First-principles data

Calculations on the band of the C-H stretch of CH3 bonded to N (mixed with the symmetric C-H stretch of CH3 bonded to N; the 3rd highest in wavenumber of 3 such; 2 modes per cell) at the reacting site after the step N-H* + Hf(NMe2)4 → N-Hf(NMe2)3* + HNMe2 on β-Si3N4(0001) surface terminated with 6.0 NH2 and 6.0 NH per nm² (1.5 nm² per periodic cell) with rev-vdW-DF2 (remark: such values missed their lab check in r2SCAN+rVV10; the product may have lower forms) yield an intensity-weighted harmonic frequency ΣI_iω_i/ΣI_i of 2810 cm^-1.